First-principles data

According to PBEsol, orthorhombic LiTa2O5 (No. 62) (remark: doubtful: a missing or small moment may come from starting with too little spin, or none) has a density of states within about 0.4 eV of the Fermi energy of 0.302 states/eV per atom.
At the PBEsol level, orthorhombic Fe5Co2Pd2Ni (No. 38) ([100] axis strained uniaxially by +1%) shows a volume per atom of 12.0 Å³/atom.
According to r2SCAN, orthorhombic InAuO (No. 67) (external pressure of 6 GPa) has a maximum distance from In to its first-shell neighbors of 2.273 angstrom and a relative change in volume ΔV/V_0 of -11.18 %.
At the PBEsol level, LuMn4Al8 (I4/mmm) (at 4 GPa) shows a calculated energy band gap of 0.00 eV.